r²SCAN+rVV10 run on monoclinic Li₃HoEr₂Te₆ [C2/m] finished: minimum lithium–tellurium bond distance d_min = 3.01 Å, minimum erbium–tellurium bond distance d_min = 3.04 Å, minimum holmium–tellurium bond distance d_min = 3.05 Å
DFT-r2SCAN run on orthorhombic La₂MgCo₂ [Immm] finished: shortest Co–Co bond length = 2.24 Å, minimum magnesium–cobalt bond distance d_min = 2.86 Å, minimum lanthanum–cobalt bond distance d_min = 3.07 Å
DFT-r2SCAN run on rhombohedral Rb₂Nb(IO₃)₆ [R3̄] finished: minimum iodine–oxygen bond distance d_min = 1.80 Å, minimum niobium–oxygen bond distance d_min = 2.03 Å, minimum rubidium–oxygen bond distance d_min = 3.00 Å
r²SCAN+U run on juangodoyite Na₂Cu(CO₃)₂ finished: minimum carbon–oxygen bond distance d_min = 1.26 Å, minimum copper–oxygen bond distance d_min = 1.93 Å, minimum sodium–oxygen bond distance d_min = 2.33 Å